1. GaAl(BO₃)₂ (R-3): r²SCAN shifted to the HSE06 gap n∞ 1.75, electronic contribution to the dielectric constant 3.08, index of refraction at 589 nm 1.77, long-wavelength birefringence 0.069, birefringence at a wavelength of 589 nm 0.072, V-number 80
2. zirconium nitride Zr₃N₂ (R-3c): r2SCAN imaginary part of the interband dielectric function at 3 eV 9.7, imaginary part of the interband dielectric function at 5 eV 9.2
3. Zr₄BS₃ (Cmmm): r2SCAN Fermi-level density of states 0.38 per eV per atom
4. intermetallic V₅Ga (Cmmm): r2SCAN C44 77.7 GPa, C55 97.8 GPa, C66 65.2 GPa